Calculated properties

Calculations on Mo(PhEt)2 adsorbed on Mo(111) (PhEt: ethylbenzene) with rev-vdW-DF2 (remark: some starts fell apart, so it may be short-lived) yield a change in zero-point energy upon adsorption of -0.21 eV, a net adsorbate charge (Bader partitioning of the electron density) of -0.72 e, a change in work function due to adsorption of one adsorbate per 1.55 nm² of -0.57 eV and a highest harmonic vibrational frequency of the adsorbate of 3119 1/cm.
Calculations on Ru(acac)2(CO)2 adsorbed on Al-terminated RuAl(100) (acac: acetylacetonate) with rev-vdW-DF2 yield a change in zero-point energy upon adsorption of -0.06 eV, a net adsorbate charge (Bader partitioning of the electron density) of -3.47 e, a change in work function due to adsorption of one adsorbate per 1.61 nm² of 0.40 eV and a highest harmonic vibrational frequency of the adsorbate of 3080 1/cm.
Calculations on SiBr4(ads) on Si-terminated TiSi2(111), C54 phase with rev-vdW-DF2 yield a change in zero-point energy upon adsorption of 0.02 eV, a net adsorbate charge (Bader partitioning of the electron density) of -0.04 e, a change in work function due to adsorption of one adsorbate per 1.36 nm² of -0.09 eV and a highest harmonic vibrational frequency of the adsorbate of 471 1/cm.
Calculations on HCN* on Si-terminated CoSi2(111) with rev-vdW-DF2 yield a change in zero-point energy upon adsorption of 0.07 eV, a net adsorbate charge (Bader partitioning of the electron density) of -1.50 e, a change in work function due to adsorption of one adsorbate per 1.12 nm² of -0.19 eV and a highest harmonic vibrational frequency of the adsorbate of 2918 1/cm.